Calculated properties

1. ZrN (zirconium nitride) (#225), Cu impurity, rich limits from the elemental reference phases or the onset of spontaneous vacancy formation, neglecting secondary compound phases: PBEsol on r2SCAN geometries (remark: not checked against measurements) activation energy for interstitial diffusion at equilibrium under Zr-rich conditions, referenced to the most stable site 5.63 eV, activation energy for interstitial diffusion at equilibrium under N-rich conditions, referenced to the most stable site 7.04 eV
2. ZrB₂ (zirconium diboride) (#191), Ni impurity, rich limits from the elemental reference phases or the onset of spontaneous vacancy formation, neglecting secondary compound phases: RPBE on r2SCAN geometries (remark: not checked against measurements; may not be converged with the cell's size; this route is in doubt) activation energy for interstitial diffusion at equilibrium under Zr-rich conditions, referenced to the most stable site 6.83 eV, activation energy for interstitial diffusion at equilibrium under B-rich conditions, referenced to the most stable site 6.00 eV